Relaxed structures from a DFT study of B on Ge's site at the 90° Shockley partial in Ge (Fd-3m)

They can include metastable forms and reference structures, such as a clean host or a free molecule. Learned potentials proposed many of the starting structures, and made any amorphous part.

The defect in the dipole's cell (BGe575), relaxed in r2SCAN:
576
Lattice="19.6666 -19.7399 -0.006 21.9507 19.7399 -0.0039 0 0 16.0607" pbc="T T T"
Ge 17.178 -13.566 0.049
Ge 24.103 -13.557 0.04
Ge 19.49 -12.741 0.038
Ge 26.371 -12.687 0.028
Ge 12.454 -10.284 0.036
Ge 19.46 -10.276 -0.006
Ge 14.793 -9.449 -0.001
Ge 32.075 6.05 0.047
Ge 27.413 9.458 -0.002
Ge 29.753 10.291 0.033
Ge 22.705 12.75 0.039
Ge 18.086 13.578 0.046
Ge 25.018 13.568 0.049
Ge 17.93 16.03 0.047
Ge 21.933 -16.856 0.102
Ge 17.277 -16.031 0.092
Ge 7.798 -6.944 0.057
Ge 10.13 -6.041 0.051
Ge 10.118 -3.518 0.074
Ge 5.269 -2.868 0.117
Ge 36.922 2.852 0.099
Ge 9.04 3.033 0.117
Ge 32.086 3.531 0.064
Ge 4.538 3.728 0.103
Ge 34.407 6.951 0.05
Ge 24.91 16.031 0.095
Ge 20.217 16.859 0.08
Ge 39.609 -0.417 0.191
Ge 2.58 0.421 0.204
Ge 37.246 0.384 0.239
Ge 4.936 -0.407 0.27
Ge 32.779 -0.745 0.487
Ge 9.485 0.654 0.55
Ge 30.398 -0.68 1.465
Ge 11.862 0.671 1.491
Ge 29.947 -3.053 1.839
Ge 16.449 -0.411 1.762
Ge 23.409 -0.402 1.821
Ge 18.809 0.418 1.824
Ge 25.772 0.422 1.755
Ge 29.778 -10.22 1.934
Ge 32.092 -7.079 1.921
Ge 25.233 -6.985 1.939
Ge 20.665 -6.16 1.941
Ge 27.535 -6.183 1.913
Ge 20.781 -3.695 1.899
Ge 27.624 -3.745 1.862
Ge 13.73 -3.627 1.9
Ge 16.134 -2.861 1.892
Ge 23.116 -2.855 1.886
Ge 19.1 2.873 1.887
Ge 26.08 2.872 1.887
Ge 12.307 3.053 1.863
Ge 28.484 3.634 1.891
Ge 21.434 3.711 1.896
Ge 14.62 3.762 1.875
Ge 14.678 6.203 1.917
Ge 21.543 6.175 1.941
Ge 16.973 7.024 1.933
Ge 10.121 7.106 1.937
Ge 12.434 10.246 1.939
Ge 22.953 -12.732 2.041
Ge 15.968 -10.275 2.011
Ge 22.917 -10.273 1.994
Ge 18.298 -9.455 1.996
Ge 11.288 -9.423 2.045
Ge 25.21 -9.431 1.979
Ge 18.334 -6.987 1.953
Ge 11.303 -6.912 2.047
Ge 34.366 -6.232 2.031
Ge 13.662 -6.114 1.96
Ge 34.277 -3.8 2.02
Ge 28.546 6.121 1.955
Ge 7.85 6.259 2.048
Ge 30.905 6.921 2.042
Ge 23.874 6.999 1.95
Ge 30.918 9.431 2.043
Ge 16.986 9.478 1.967
Ge 23.906 9.466 1.996
Ge 19.286 10.292 1.993
Ge 26.236 10.282 2.01
Ge 19.243 12.748 2.039
Ge 18.472 -16.853 2.108
Ge 20.765 -16.022 2.1
Ge 13.666 -13.6 2.065
Ge 20.659 -13.563 2.052
Ge 15.99 -12.751 2.05
Ge 6.585 -6.145 2.07
Ge 6.502 -3.669 2.111
Ge 36.513 -2.902 2.102
Ge 8.822 -2.767 2.121
Ge 33.376 2.747 2.098
Ge 5.686 2.897 2.122
Ge 35.694 3.659 2.094
Ge 7.909 3.827 2.113
Ge 26.209 12.756 2.051
Ge 21.537 13.573 2.051
Ge 21.401 16.031 2.085
Ge 23.703 16.855 2.104
Ge 1.46 -0.418 2.203
Ge 40.728 0.421 2.192
Ge 36.162 -0.448 2.294
Ge 6.047 0.444 2.302
Ge 33.774 0.294 2.44
Ge 8.428 -0.323 2.487
Ge 29.307 0.306 3.55
Ge 12.928 -0.309 3.574
Ge 26.901 -0.417 3.733
Ge 15.327 0.429 3.745
Ge 19.931 -0.412 3.838
Ge 22.286 0.429 3.835
Ge 28.63 -9.441 3.945
Ge 28.636 -7.022 3.926
Ge 30.953 -6.325 3.923
Ge 24.12 -6.144 3.94
Ge 30.959 -3.925 3.893
Ge 17.287 -3.695 3.907
Ge 24.24 -3.684 3.893
Ge 19.648 -2.87 3.904
Ge 26.564 -2.864 3.863
Ge 12.557 -2.76 3.898
Ge 29.656 2.76 3.888
Ge 15.67 2.877 3.874
Ge 22.569 2.885 3.9
Ge 17.986 3.709 3.894
Ge 24.929 3.707 3.901
Ge 11.257 3.935 3.896
Ge 18.087 6.173 3.937
Ge 11.261 6.337 3.933
Ge 13.577 7.041 3.93
Ge 13.577 9.461 3.949
Ge 26.37 -12.688 4.044
Ge 12.455 -10.287 4.05
Ge 19.462 -10.274 4.009
Ge 26.34 -10.253 3.993
Ge 14.793 -9.45 4.014
Ge 21.774 -9.445 3.996
Ge 14.824 -6.964 3.972
Ge 21.808 -6.982 3.953
Ge 17.178 -6.164 3.955
Ge 25.03 6.175 3.953
Ge 20.401 6.999 3.952
Ge 27.385 6.972 3.967
Ge 20.429 9.461 3.996
Ge 27.412 9.458 4.013
Ge 15.866 10.276 3.995
Ge 22.741 10.287 4.007
Ge 29.752 10.29 4.049
Ge 15.828 12.711 4.045
Ge 21.931 -16.857 4.117
Ge 17.284 -16.024 4.108
Ge 17.181 -13.561 4.064
Ge 24.102 -13.558 4.056
Ge 19.493 -12.738 4.053
Ge 7.796 -6.945 4.073
Ge 10.129 -6.041 4.067
Ge 10.116 -3.518 4.09
Ge 33.18 -3.024 4.089
Ge 5.263 -2.87 4.129
Ge 36.927 2.871 4.121
Ge 9.038 3.03 4.133
Ge 32.095 3.513 4.072
Ge 4.536 3.727 4.118
Ge 32.079 6.039 4.057
Ge 34.409 6.947 4.063
Ge 22.705 12.751 4.053
Ge 18.1 13.567 4.058
Ge 25.018 13.568 4.064
Ge 17.989 16.021 4.111
Ge 24.902 16.031 4.105
Ge 20.261 16.861 4.118
Ge 39.621 -0.415 4.212
Ge 2.578 0.42 4.218
Ge 4.933 -0.408 4.285
Ge 37.268 0.412 4.275
Ge 32.731 -0.65 4.542
Ge 9.484 0.652 4.566
Ge 30.358 -0.659 5.497
Ge 11.861 0.669 5.508
Ge 16.448 -0.41 5.777
Ge 23.412 -0.402 5.835
Ge 18.808 0.422 5.838
Ge 25.775 0.42 5.768
Ge 32.087 -7.085 5.948
Ge 27.536 -6.181 5.93
Ge 20.79 -3.695 5.914
Ge 27.603 -3.741 5.889
Ge 13.729 -3.628 5.914
Ge 29.917 -3.039 5.879
Ge 16.133 -2.861 5.906
Ge 23.129 -2.856 5.902
Ge 19.097 2.879 5.902
Ge 26.082 2.871 5.901
Ge 12.307 3.051 5.879
Ge 28.485 3.632 5.905
Ge 21.433 3.712 5.911
Ge 14.619 3.759 5.891
Ge 14.678 6.2 5.935
Ge 15.97 -10.273 6.027
Ge 22.917 -10.273 6.009
Ge 29.776 -10.221 5.951
Ge 18.3 -9.454 6.011
Ge 25.209 -9.431 5.996
Ge 18.336 -6.986 5.968
Ge 25.234 -6.984 5.954
Ge 20.667 -6.159 5.956
Ge 13.661 -6.115 5.974
Ge 28.547 6.119 5.969
Ge 21.542 6.176 5.956
Ge 16.977 7.006 5.956
Ge 23.872 7 5.965
Ge 10.12 7.104 5.953
Ge 16.995 9.453 6
Ge 23.903 9.467 6.012
Ge 12.434 10.24 5.957
Ge 19.289 10.287 6.011
Ge 26.234 10.282 6.024
Ge 18.473 -16.851 6.126
Ge 20.767 -16.021 6.117
Ge 13.668 -13.592 6.083
Ge 20.659 -13.562 6.068
Ge 15.993 -12.748 6.066
Ge 22.953 -12.731 6.057
Ge 11.288 -9.426 6.059
Ge 11.302 -6.914 6.061
Ge 34.359 -6.239 6.057
Ge 6.583 -6.145 6.086
Ge 34.292 -3.808 6.12
Ge 6.494 -3.669 6.126
Ge 36.518 -2.891 6.128
Ge 8.818 -2.768 6.136
Ge 33.381 2.767 6.126
Ge 5.684 2.896 6.137
Ge 35.699 3.672 6.117
Ge 7.908 3.826 6.128
Ge 7.849 6.258 6.064
Ge 30.908 6.911 6.055
Ge 30.92 9.425 6.056
Ge 19.247 12.744 6.06
Ge 26.207 12.756 6.067
Ge 21.541 13.571 6.07
Ge 21.428 16.029 6.119
Ge 23.721 16.856 6.128
Ge 1.466 -0.418 6.222
Ge 40.735 0.424 6.214
Ge 36.163 -0.438 6.309
Ge 6.044 0.443 6.317
Ge 8.426 -0.324 6.503
Ge 33.783 0.324 6.485
Ge 12.928 -0.309 7.59
Ge 29.29 0.315 7.582
Ge 26.891 -0.415 7.756
Ge 15.327 0.429 7.761
Ge 22.288 0.429 7.849
Ge 28.637 -7.02 7.944
Ge 30.953 -6.32 7.949
Ge 30.962 -3.918 7.917
Ge 17.286 -3.695 7.919
Ge 24.242 -3.683 7.918
Ge 19.648 -2.869 7.914
Ge 26.568 -2.862 7.9
Ge 12.557 -2.76 7.913
Ge 19.932 -0.412 7.851
Ge 29.653 2.766 7.907
Ge 15.67 2.877 7.891
Ge 22.569 2.886 7.915
Ge 17.986 3.708 7.916
Ge 24.93 3.707 7.914
Ge 11.257 3.935 7.911
Ge 11.261 6.337 7.949
Ge 13.577 7.041 7.947
Ge 19.462 -10.274 8.025
Ge 26.341 -10.252 8.009
Ge 14.793 -9.45 8.03
Ge 21.774 -9.444 8.012
Ge 28.631 -9.439 7.962
Ge 14.824 -6.964 7.987
Ge 21.809 -6.981 7.969
Ge 17.178 -6.164 7.969
Ge 24.121 -6.143 7.957
Ge 18.087 6.172 7.965
Ge 25.03 6.175 7.967
Ge 20.401 6.999 7.969
Ge 27.385 6.972 7.981
Ge 13.577 9.46 7.969
Ge 20.429 9.461 8.016
Ge 27.413 9.457 8.027
Ge 15.867 10.276 8.014
Ge 22.741 10.286 8.026
Ge 21.931 -16.857 8.134
Ge 17.284 -16.025 8.126
Ge 17.181 -13.562 8.081
Ge 24.103 -13.557 8.071
Ge 19.493 -12.738 8.069
Ge 26.371 -12.687 8.06
Ge 12.454 -10.287 8.067
Ge 7.796 -6.945 8.087
Ge 10.129 -6.042 8.081
Ge 10.116 -3.518 8.103
Ge 36.927 2.87 8.142
Ge 9.038 3.03 8.148
Ge 32.094 3.512 8.102
Ge 4.536 3.728 8.134
Ge 32.078 6.039 8.078
Ge 34.408 6.947 8.082
Ge 29.752 10.29 8.061
Ge 15.828 12.711 8.071
Ge 22.704 12.751 8.074
Ge 18.101 13.567 8.075
Ge 25.018 13.568 8.082
Ge 17.991 16.02 8.135
Ge 24.902 16.03 8.134
Ge 20.262 16.861 8.138
Ge 33.182 -3.028 8.178
Ge 5.263 -2.87 8.152
Ge 39.62 -0.416 8.228
Ge 2.578 0.42 8.238
Ge 4.934 -0.408 8.303
Ge 37.265 0.409 8.299
Ge 32.735 -0.646 8.57
Ge 9.484 0.652 8.581
Ge 30.362 -0.656 9.515
Ge 11.862 0.671 9.523
Ge 16.45 -0.411 9.793
Ge 25.772 0.423 9.79
Ge 27.539 -6.177 9.948
Ge 20.781 -3.695 9.927
Ge 27.633 -3.737 9.921
Ge 13.73 -3.628 9.929
Ge 29.96 -3.039 9.928
Ge 16.134 -2.861 9.921
Ge 23.116 -2.855 9.915
Ge 23.409 -0.401 9.852
Ge 18.811 0.418 9.854
Ge 19.1 2.873 9.917
Ge 26.079 2.873 9.917
Ge 12.307 3.053 9.895
Ge 28.483 3.636 9.923
Ge 21.434 3.711 9.926
Ge 14.62 3.761 9.907
Ge 15.968 -10.275 10.042
Ge 22.919 -10.272 10.025
Ge 29.779 -10.219 9.967
Ge 18.297 -9.455 10.026
Ge 25.212 -9.428 10.012
Ge 32.094 -7.079 9.972
Ge 18.334 -6.987 9.982
Ge 25.237 -6.981 9.97
Ge 20.665 -6.16 9.97
Ge 13.662 -6.114 9.989
Ge 28.546 6.122 9.985
Ge 14.678 6.203 9.952
Ge 21.543 6.175 9.972
Ge 16.973 7.023 9.979
Ge 23.874 6.998 9.98
Ge 10.121 7.106 9.968
Ge 16.986 9.477 10.033
Ge 23.906 9.466 10.027
Ge 12.435 10.247 9.975
Ge 19.286 10.292 10.029
Ge 26.236 10.281 10.04
Ge 18.473 -16.853 10.144
Ge 20.766 -16.021 10.133
Ge 13.665 -13.6 10.1
Ge 20.659 -13.562 10.084
Ge 15.99 -12.752 10.082
Ge 22.954 -12.73 10.073
Ge 11.288 -9.423 10.074
Ge 11.302 -6.912 10.076
Ge 34.367 -6.232 10.085
Ge 6.584 -6.145 10.101
Ge 6.502 -3.669 10.142
Ge 35.695 3.659 10.139
Ge 7.909 3.827 10.144
Ge 7.85 6.259 10.079
Ge 30.905 6.921 10.069
Ge 30.918 9.431 10.07
Ge 19.242 12.747 10.083
Ge 26.209 12.755 10.083
Ge 21.535 13.573 10.089
Ge 34.278 -3.804 10.223
Ge 36.514 -2.908 10.154
Ge 8.822 -2.767 10.151
Ge 1.461 -0.418 10.24
Ge 40.729 0.421 10.234
Ge 33.379 2.744 10.156
Ge 5.686 2.897 10.152
Ge 21.401 16.031 10.155
Ge 23.703 16.854 10.152
Ge 36.162 -0.453 10.329
Ge 6.047 0.444 10.333
Ge 8.428 -0.324 10.518
Ge 33.778 0.292 10.531
Ge 12.929 -0.309 11.604
Ge 29.302 0.317 11.603
Ge 26.898 -0.413 11.773
Ge 15.328 0.428 11.775
Ge 17.285 -3.695 11.935
Ge 24.229 -3.683 11.926
Ge 19.646 -2.87 11.932
Ge 26.549 -2.859 11.904
Ge 12.558 -2.76 11.928
Ge 19.932 -0.413 11.868
Ge 22.287 0.429 11.867
Ge 29.651 2.769 11.925
Ge 15.67 2.876 11.905
Ge 22.569 2.885 11.931
Ge 17.987 3.704 11.928
Ge 24.929 3.708 11.932
Ge 11.258 3.939 11.927
Ge 19.46 -10.275 12.039
Ge 26.344 -10.25 12.025
Ge 14.793 -9.449 12.045
Ge 21.772 -9.446 12.026
Ge 28.634 -9.435 11.977
Ge 14.824 -6.963 12.002
Ge 21.807 -6.982 11.983
Ge 28.64 -7.018 11.958
Ge 30.954 -6.313 11.971
Ge 17.178 -6.163 11.984
Ge 24.118 -6.144 11.971
Ge 31.044 -3.913 11.963
Ge 18.089 6.167 11.975
Ge 25.031 6.175 11.983
Ge 11.264 6.342 11.965
Ge 13.578 7.048 11.963
Ge 20.402 7 11.984
Ge 27.385 6.973 11.998
Ge 13.581 9.468 11.986
Ge 20.43 9.462 12.031
Ge 27.413 9.458 12.043
Ge 15.854 10.321 12.049
Ge 22.743 10.286 12.04
Ge 21.934 -16.856 12.149
Ge 17.278 -16.031 12.142
Ge 17.178 -13.566 12.096
Ge 24.104 -13.556 12.087
Ge 19.491 -12.741 12.084
Ge 26.373 -12.685 12.075
Ge 12.454 -10.283 12.08
Ge 7.797 -6.944 12.103
Ge 10.13 -6.041 12.097
Ge 10.118 -3.518 12.119
Ge 32.086 3.529 12.111
Ge 4.538 3.729 12.149
Ge 32.075 6.05 12.089
Ge 34.407 6.951 12.095
Ge 29.753 10.291 12.078
Ge 22.705 12.75 12.088
Ge 15.795 12.769 12.141
Ge 18.084 13.577 12.088
Ge 25.018 13.568 12.096
Ge 24.91 16.031 12.143
Ge 5.269 -2.868 12.163
Ge 39.609 -0.418 12.248
Ge 36.923 2.853 12.163
Ge 9.04 3.032 12.163
Ge 17.928 16.025 12.202
Ge 20.215 16.856 12.176
Ge 4.936 -0.407 12.317
Ge 2.58 0.421 12.251
Ge 37.25 0.386 12.33
Ge 33.309 -3.126 12.409
Ge 32.764 -0.72 12.618
Ge 9.485 0.654 12.596
Ge 30.372 -0.681 13.525
Ge 11.862 0.67 13.537
Ge 16.449 -0.411 13.808
Ge 25.774 0.422 13.806
Ge 20.782 -3.695 13.944
Ge 27.595 -3.747 13.918
Ge 13.73 -3.628 13.945
Ge 29.907 -3.056 13.907
Ge 16.134 -2.861 13.937
Ge 23.118 -2.855 13.932
Ge 23.411 -0.402 13.868
Ge 18.809 0.418 13.869
Ge 19.1 2.873 13.932
Ge 26.08 2.873 13.934
Ge 12.307 3.052 13.909
Ge 28.482 3.637 13.94
Ge 21.434 3.711 13.942
Ge 14.62 3.76 13.921
Ge 22.916 -10.274 14.039
Ge 29.799 -10.194 13.981
Ge 18.299 -9.453 14.042
Ge 25.207 -9.433 14.026
Ge 18.335 -6.986 13.998
Ge 25.23 -6.987 13.984
Ge 32.149 -7.026 13.978
Ge 20.666 -6.159 13.986
Ge 27.53 -6.185 13.959
Ge 13.662 -6.114 14.005
Ge 28.546 6.122 14.002
Ge 14.679 6.201 13.965
Ge 21.543 6.175 13.987
Ge 16.976 7.012 13.986
Ge 23.874 6.999 13.996
Ge 10.131 7.125 13.983
Ge 16.992 9.461 14.03
Ge 23.906 9.466 14.042
Ge 12.459 10.289 13.987
Ge 19.286 10.296 14.042
Ge 20.767 -16.021 14.147
Ge 13.668 -13.588 14.113
Ge 20.658 -13.563 14.098
Ge 15.992 -12.746 14.097
Ge 22.952 -12.732 14.087
Ge 15.97 -10.272 14.057
Ge 11.288 -9.423 14.09
Ge 11.303 -6.912 14.092
Ge 6.585 -6.145 14.116
Ge 34.346 -5.938 14.098
Ge 35.694 3.678 14.147
Ge 7.859 6.27 14.094
Ge 30.905 6.92 14.086
Ge 30.919 9.431 14.087
Ge 26.236 10.281 14.055
Ge 19.236 12.753 14.091
Ge 26.21 12.756 14.097
Ge 21.534 13.571 14.1
Ge 21.422 16.03 14.15
Ge 18.475 -16.853 14.156
B 34.297 -3.817 14.153
Ge 6.502 -3.669 14.157
Ge 36.23 -3.009 14.161
Ge 8.823 -2.767 14.167
Ge 40.732 0.423 14.243
Ge 33.374 2.785 14.156
Ge 5.69 2.902 14.167
Ge 7.914 3.835 14.158
Ge 23.717 16.857 14.158
Ge 36.112 -0.507 14.337
Ge 1.464 -0.417 14.252
Ge 6.049 0.447 14.348
Ge 8.429 -0.323 14.533
Ge 33.775 0.356 14.522
Ge 12.928 -0.309 15.62
Ge 29.31 0.307 15.607
Ge 26.903 -0.415 15.787
Ge 15.327 0.428 15.791
Ge 31.011 -3.922 15.914
Ge 24.231 -3.683 15.944
Ge 33.297 -3.126 15.924
Ge 19.646 -2.87 15.947
Ge 26.551 -2.862 15.918
Ge 12.559 -2.76 15.944
Ge 19.931 -0.413 15.883
Ge 22.286 0.429 15.881
Ge 29.654 2.763 15.936
Ge 15.67 2.876 15.92
Ge 22.569 2.885 15.946
Ge 17.987 3.705 15.943
Ge 24.929 3.708 15.947
Ge 11.258 3.939 15.941
Ge 26.341 -10.253 16.037
Ge 21.772 -9.446 16.042
Ge 28.632 -9.439 15.989
Ge 14.824 -6.963 16.017
Ge 21.807 -6.982 15.999
Ge 28.634 -7.023 15.971
Ge 30.947 -6.32 15.959
Ge 17.178 -6.163 16
Ge 24.118 -6.144 15.987
Ge 17.285 -3.695 15.951
Ge 18.089 6.167 15.988
Ge 25.031 6.175 15.998
Ge 11.264 6.341 15.977
Ge 13.578 7.047 15.975
Ge 20.401 7 15.998
Ge 27.385 6.973 16.013
Ge 13.58 9.468 15.993
Ge 20.43 9.463 16.042
Ge 15.855 10.32 16.022
Ge 15.799 12.767 16.042
Ge 22.743 10.286 16.054
